With HSE, we obtain for tetragonal MgSnO₂ (space group I4mm, No. 107) a theoretical minimum vertical band gap of 3.021 eV. With PBE+D3(BJ), we obtain for monoclinic Mo₃ReS₅Se₃ (space group Pm, No. 6) (-1% strain applied along the [010] axis) an a-axis length of 5.532 Å, a b lattice parameter of 3.158 Å, a c lattice constant of 12.36 Å, a ρ of 6.700 g/cm³, an average nearest-neighbor distance of 2.422 Å and a minimum first-shell distance around Re of 2.368 Å.